First-principles data

r²SCAN0 run on InSc5N6 (No. 10) finished: volume = 11.5 Å³/atom